{"compound": "B2_ad → 2 B_ad on Ru(10-15)", "method": "harmonic transition-state theory on r2SCAN+rVV10//rev-vdW-DF2", "remark": "the same calculation in rev-vdW-DF2 missed its lab check on barriers", "log10 of the rate constant of the forward reaction in s⁻¹ at 200 °C": 6.8, "log10 of the rate constant of the forward reaction in s⁻¹ at 300 °C": 7.9, "log10 of the rate constant of the forward reaction in s⁻¹ at 400 °C": 8.7, "log10 of the backward rate constant in site⁻¹ s⁻¹ at 300 °C and unit coverages": -0.2}
{"compound": "MoO2I2* → MoO2I* + I* on Mo(110) precovered with 23.2 B/nm²", "system": "1.12 nm² cell", "method": "harmonic transition-state theory on optB88-vdW//rev-vdW-DF2", "remark": "the same calculation in rev-vdW-DF2 missed its lab check on clean surfaces' barriers; the path may rise further; only an estimate, as no saddle converged; may be too fast, as any rise to the separated fragments isn't counted", "log10 of the rate constant of the forward reaction in s⁻¹ at 200 °C": 10.5, "log10 of the rate constant of the forward reaction in s⁻¹ at 300 °C": 10.8, "log10 of the rate constant of the forward reaction in s⁻¹ at 400 °C": 11.0, "log10 of the reactive sticking coefficient at 300 °C": 0.0}